r²SCAN+rVV10 gives the reaction N-AlMeCl* + NH2 → N-AlMe(NH2)* + Cl (ligand's substitution by a radical; following N-H* + AlMe2Cl → N-AlMeCl* + CH4; the grafted Al is bonded to one N and one NH2 of the surface) on AlN(10-10) passivated with one NH<sub>2</sub> group per top-layer Al and one H atom per top-layer N (periodic cell with a 0.93 nm² cross section) a vibrational zero-point contribution to the energy barrier from the adsorbed state of 0.13 eV, a ZPE correction to the TS energy (relative to separated reactants) of 0.16 eV and a zero-point energy correction to the reaction energy (separated reactants to separated products) of 0.15 eV.
r²SCAN+rVV10 gives the reaction ZrCp(NMe2)3 → Zr(C5H5)(NMe2)2* + NMe2* (dissociative adsorption) on bare β-Si3N4(0001) (periodic cell with a 1.50 nm² cross section) a vibrational zero-point contribution to the energy barrier from the adsorbed state of -0.02 eV, a ZPE correction to the TS energy (relative to separated reactants) of 0.07 eV, a zero-point energy correction to the adsorption energy before reaction of 0.08 eV and a ZPE correction to the reaction energy, separated reactants to product of 0.06 eV.
r²SCAN+rVV10 gives the reaction O-H* + (O)2TaCl3* → (O)3TaCl2* + HCl (later ligand exchange; following O-H* + TaCl5 → O-TaCl4* + HCl and then O-H* + O-TaCl4* → (O)2TaCl3* + HCl; the grafted Ta is bonded to two O and one OH of the surface) on hydroxylated Al<sub>2</sub>O<sub>3</sub>(0001) of the α phase, with 15.3 bridging OH groups per nm² (periodic cell with a 1.37 nm² cross section) a zero-point vibrational energy correction to the activation barrier of -0.13 eV and a zero-point contribution to the reaction energy, products at infinite separation of -0.15 eV.
r²SCAN+rVV10 predicts that the reaction N-H* + ZrCp(NMe2)3 → N-Zr(C5H5)(NMe2)2* + HNMe2 (first ligand exchange) on TiN(111), with a full layer of NH in the places of the next N (0.93 nm² slab cell) (remark: crowded by its periodic images) has a ZPE shift of the forward reaction barrier, from the adsorbed state of 0.08 eV and a ZPE correction to the transition state energy, referenced to the separated reactants of 0.11 eV.
r²SCAN+rVV10 gives the etch step (*O)3Si(OH) + HF(g) + NH3(g) → (*O)3SiF + H2O(g) + NH3(g) (HF replacing OH, with NH3 as the proton's relay) on amorphous SiO<sub>2</sub> surface with 1.4 free OH/nm² (Si center with Si-O distances of 1.62, 1.63, 1.65 and 1.66 Å before reaction, 1.62 Å bond cleaved, 1.45 nm² simulation cell) (remark: one patch of a glass that a learned potential made; one site of one small amorphous model; the surface is metastable, as it has a lower form) a zero-point energy term ΔZPE in the reaction barrier from the adsorbed state of 0.00 eV, a zero-point energy correction to the TS energy with respect to the isolated reactants of 0.18 eV, a zero-point correction ΔE<sub>ZPE</sub> to the adsorption energy of the co-adsorbed reactant pair of 0.17 eV and a zero-point energy correction to the reaction energy from separated reactants to separated products of 0.02 eV.
r²SCAN+rVV10 gives the reaction O-H* + O-AlCl2* → (O)2AlCl* + HCl (later ligand exchange; following O-H* + AlCl3 → O-AlCl2* + HCl; the grafted Al is bonded to one O and one OH of the surface) on hydroxyl-covered (0001) face of hexagonal La<sub>2</sub>O<sub>3</sub> with an areal density of 10.0 OH nm⁻² (1.20 nm² slab cell) (remark: the initial surface has a lower form; the saddle covers only part of the step) a ZPE correction to E<sub>a</sub> of 0.00 eV.
r²SCAN+rVV10 gives the reaction Sb(CH3)3(g) → Sb(CH3)2* + CH3* (dissociative adsorption) at the two atoms of one dimer (bare As and bare As) on adsorbate-free c(4×4)β GaAs(001) (at the center dimer of a dimer block, 1.28 nm² supercell) a ZPE shift of the forward reaction barrier, from the adsorbed state of -0.08 eV, a ZPE correction to the transition state energy, referenced to the separated reactants of -0.05 eV and a zero-point energy correction to the adsorption energy before reaction of 0.03 eV.
r²SCAN+rVV10 gives the ligand transfer F* + Si(CH3)4 → CH3* + SiF(CH3)3, which hands CH3 to a top Pb atom (originally bonded to 7 F) on (111)-oriented β-PbF<sub>2</sub> surface (lateral cell area of 1.35 nm²) a difference in zero-point energy between the transition state and the adsorbed state (TS minus adsorbed) of -0.02 eV, a ZPE correction to the transition-state energy (vs. separated reactants) of -0.02 eV and a zero-point correction to the adsorption energy before reaction of 0 eV.